When SmPtSn (space group Pnma) is calculated with PBEsol, harmonic, the ω_max (PBEsol phonons) is 190 cm^-1, the PBEsol minimum phonon frequency ω_min (negative if imaginary, otherwise set to 0) is 0 cm^-1, the softest optical mode frequency at q = 0 in GGA-PBEsol (negative if unstable) is 57 cm^-1, the Sn-projected mean phonon frequency from PBEsol is 139 cm^-1, the PBEsol rms displacement of Sn along one axis at 298 K is 0.082 Å and the PBEsol rms displacement of Sn along one axis at 0 K is 0.0355 Å.
We ran PBEsol, harmonic on Li3NdSb2 (lithium neodymium antimonide) (space group No. 164) and found that its ω_max (PBEsol phonons) is 402 cm^-1, its PBEsol minimum phonon frequency ω_min (negative if imaginary, otherwise set to 0) is 0 cm^-1, its softest optical mode frequency at q = 0 in GGA-PBEsol (negative if unstable) is 92 cm^-1, its Sb-projected mean phonon frequency from PBEsol is 103 cm^-1, its PBEsol rms displacement of Sb along one axis at 298 K is 0.092 Å and its PBEsol rms displacement of Sb along one axis at 0 K is 0.0391 Å.